antiperovskite tetramanganese nitride (space group Pm-3m) by PBEsol+SOC -> electronic DOS in a window of about ±0.4 eV centered on the Fermi energy 1.248 states/eV per atom, max. atomic spin moment m_s 3.651 Bohr magnetons, maximum absolute local orbital moment 0.003 Bohr magnetons [lab value: ordered moment 3.7 μB (for Mn, 300 K, corner Mn site, neutron diffraction)]